Calculated properties

- ordered Cd0.5Hg0.5O in P4/mmm, 3 + 3 superlattice: GGA-PBEsol (remark: doubtful) electronic density of states near the Fermi level (within about 0.4 eV) 0.118 states/eV per atom
- GaSe, 2D form, two layers, turned 180°, Se over Se: revPBE+D3(BJ) electron affinity 3.80 eV
- MnCo3 in Pm-3m: WC (remark: doubtful) electronic density of states near the Fermi level (within about 0.4 eV) 1.802 states/eV per atom
- GeNbSi3Ta2Zr in Pm, 2 + 2 superlattice: DFT-LDA electronic density of states near the Fermi level (within about 0.4 eV) 0.510 states/eV per atom